With DFT-PBE, we obtain for the (100) facet of B₃As₂Sb [Imm2, no. 44] (slab thickness = 3.5 Å) (remark: doubtful: it includes the strain energy of another functional's geometry) a surface energy of 1.0 J m⁻².

With PET-OMat-S (machine-learned potential), we obtain for the neutral point defect Au_{Fe} (next to 8 Fe and 4 Pt) in AuPtFe₆ [P4/mmm, no. 123] (supercell size: 32 atoms, reference: pure elements) a formation energy of 0.3 eV.

With DFT-PBE, we obtain for the (110) surface of zinc-blende GaAs [F-43m] (8.2 Å film) a surface energy of 0.6 J m⁻². Measurements on the (110) surface of GaAs (F-43m) find a surface energy of 0.86 J/m² (zinc-blende, (110) face).

Calculations on the (110) facet of CsCl-type cesium hydride [Pm3̄m, no. 221] (slab thickness = 5.4 Å) with DFT-PBEsol yield a calculated minimum direct band gap of 2.650 eV. Measurements on CsH (Fm-3m) find a band gap of 4.4 eV (at zero pressure).

Calculations on a neutral Ge vacancy in Ge3Si3N8 [R3] (28-atom cell) with DFT (LDA) yield a total magnetic moment per cell of 4 μB.

With PET-OMAD-S (machine-learned potential), we obtain for the neutral point defect Seᵢ in palladium diselenide [Pbca, no. 61] (supercell of 24 atoms, under selenium-rich conditions) (remark: doubtful: it includes the strain energy of another functional's geometry) a formation energy of 2.6 eV.

Calculations on the (100) facet of NiPdGe₂ [Pmn2₁, no. 31] (slab thickness = 5.3 Å) with DFT-PBEsol yield a surface energy of 1.4 J m⁻².

With DFT-PBE, we obtain for the (110) facet of Al₂CuNi [P4/mmm, no. 123] (slab thickness = 6.2 Å) a surface energy of 1.3 J m⁻².